Computed values

Formula & Symmetry & System & Method & a [Å] & Lattice constant c [Å] & D$_{calc}$ [g/cm^3] & Average nearest-neighbor distance [Å] & Shortest Cu–neighbor distance in the first coordination shell [Å] & Largest Cu–ligand distance in the first coordination shell [Å] \\
\hline
Zn$_{4}$Cu$_{6}$VTa & I4/mmm & at 10 GPa & r2SCAN meta-GGA & 3.681 & 21.42 & 10.01 & 2.531 & 2.516 & 2.658 \\